Simulation summary

[DFT-HSE06] PuRh3 (space group Pm-3m) (remark: without LO-TO splitting): top zone-centre optical mode = 200 cm-1
[EAM (force field)] Fe2Pt3Ni2 (space group Cm) (remark: without LO-TO splitting): top zone-centre optical mode = 284 cm-1
[DFT-PBEsol] InYAl2N4 (space group P3m1), +3% biaxial strain in the (0001) plane, other dimensions held (remark: without LO-TO splitting): top zone-centre optical mode = 726 cm-1
[r2SCAN+D3(BJ)] C4H6O (space group C2/c) (remark: without LO-TO splitting): top zone-centre optical mode = 3138 cm-1
[MACE-MPA-0 (machine-learned potential)] Ni4Cd3Al (space group I4/mmm) (remark: without LO-TO splitting): top zone-centre optical mode = 246 cm-1
[PET-OMat-S (machine-learned potential)] RuPtNi3Al5 (space group P4mm) (remark: without LO-TO splitting): top zone-centre optical mode = 386 cm-1
[PET-MAD-S 1.6 (machine-learned potential)] SnZn4Se2Te3 (space group R3m) (remark: doubtful: it relaxed to a cell whose proportions differ from the given one's by over 8%; without LO-TO splitting): top zone-centre optical mode = 237 cm-1
[PET-OMat-S (machine-learned potential)] VPdN2 (space group I-42d) (remark: without LO-TO splitting): top zone-centre optical mode = 752 cm-1
[PET-OMat-S (machine-learned potential)] SrNiSn2Ge (space group I4mm) (remark: without LO-TO splitting): top zone-centre optical mode = 231 cm-1
[DFT-PBEsol] LiBi2NbO6 (space group R3) (remark: without LO-TO splitting): top zone-centre optical mode = 713 cm-1
[DFT-PBEsol] ordered Ge1.75Si0.25C (space group P3m1) (remark: without LO-TO splitting): top zone-centre optical mode = 828 cm-1
[PET-OMAD-S (machine-learned potential)] Li3MoO3H3 (space group R3) (remark: without LO-TO splitting): top zone-centre optical mode = 1577 cm-1
[DFT-PBEsol] Zr3CP (space group Cmcm) (remark: without LO-TO splitting): top zone-centre optical mode = 627 cm-1
[DFT-PBEsol] Co4PdNi (space group P-6m2) (remark: without LO-TO splitting): top zone-centre optical mode = 315 cm-1
[r2SCAN+D3(BJ)] C10H2F4O2S (space group P-1) (remark: without LO-TO splitting): top zone-centre optical mode = 3275 cm-1
[SevenNet-0 (machine-learned potential)] ordered Ba0.5Sr0.5ZrO3 (space group R3m) (remark: without LO-TO splitting): top zone-centre optical mode = 799 cm-1